## Ir(acac)(CO)2 adsorbed on Ir(211) precovered with 2.2 Si per nm², 1.82 nm² cell, acac: acetylacetonate
rev-vdW-DF2 results
net QTAIM charge on the adsorbate: -1.05 e
work function change upon adsorption, ΔΦ: -0.44 eV
maximum harmonic vibrational wavenumber of the adsorbate: 3045 cm^-1

## pristine (010) facet of β-phase Ga2O3, surface O atom (bonded to 2 Ga, and to Zn of the adsorbate; 0.4 Å above the adsorbate-free surface's top heavy atom) beside reacted ZnEt2 (split into C2H5Zn (on Ga and O) and C2H5 (on Ga)), coverage 0.73 per nm²
PBEsol ΔSCF on r²SCAN+rVV10 geometries results
remark: its lab check passed, but had no case like this; the surface is metastable, as it has a lower form; other products may be lower
binding energy Eb of the oxygen 1s level with respect to the vacuum level of the surface without adsorbates (calibrated to one measured line): 537.36 eV
O 1s relative binding energy (substrate line set to zero): 0.94 eV

## gas-phase dissociative ionization e⁻ + ScCl2(OtBu) → ScCl2⁺ + OtBu + 2 e⁻
CCSD(T)//ωB97X-D3(BJ) results
remark: not checked against measurements
0 K thermochemical threshold energy: 12.61 eV

## NiSi2 (space group Fm-3m), W on Ni's site, rich limits set by the pure elements or spontaneous vacancies, ignoring other compounds
RPBE on r²SCAN geometries results
remark: not checked against measurements
W impurity formation energy in the Ni-rich limit, referenced to bulk W: 2.10 eV
W impurity formation energy in the Si-rich limit, referenced to bulk W: 1.16 eV